{"compound": "Ru2AgCu5", "space_group": "P3m1", "system": "+1.5% uniaxial strain along [0001]", "method": "PET-OMat-S (machine-learned potential)", "volume [Å³ per atom]": 13.3}
{"compound": "rhombohedral PdCoNi2Si8", "space_group": "R-3m, rhombohedral", "system": "P = 6 GPa", "method": "HSE", "volume [Å³ per atom]": 13.0}
{"compound": "tetragonal MnCuPt6", "space_group": "I4/mmm, tetragonal", "method": "SevenNet-l3i5 (machine-learned potential)", "volume [Å³ per atom]": 15.0}
{"compound": "orthorhombic ordered SnS0.75Te0.25", "space_group": "Amm2, orthorhombic", "system": "-0.8% (100) biaxial strain", "method": "AM05", "volume [Å³ per atom]": 26.0}
{"compound": "KScTe2", "space_group": "R-3m", "method": "DFT-LDA", "volume [Å³ per atom]": 30.2}
{"compound": "K2MoF6", "space_group": "P-3m1", "method": "GGA-PBEsol", "volume [Å³ per atom]": 15.0}
{"compound": "rhombohedral Ta2Nb2SiC2", "space_group": "R3m, rhombohedral", "system": "R3m ordering, 14% unlike pairs", "method": "PET-MAD-S 1.6 (machine-learned potential)", "volume [Å³ per atom]": 13.9}
{"compound": "orthorhombic MgVGaO4", "space_group": "Imma, orthorhombic", "method": "r²SCAN", "volume [Å³ per atom]": 10.3}
{"compound": "orthorhombic LaAuZn", "space_group": "Pnma, orthorhombic", "method": "HSE", "volume [Å³ per atom]": 23.1}
{"compound": "tetragonal SrCu2O2", "space_group": "I41/amd, tetragonal", "method": "GGA-PBEsol", "volume [Å³ per atom]": 14.4}
{"compound": "tetragonal Ni3Pt4Cu", "space_group": "P4/mmm, tetragonal", "system": "uniaxial [001] strain of +3%", "method": "PET-OMat-S (machine-learned potential)", "volume [Å³ per atom]": 13.6}
{"compound": "orthorhombic ordered InAs0.5P0.5", "space_group": "Imma, orthorhombic", "method": "GFN1-xTB (tight binding)", "volume [Å³ per atom]": 19.7}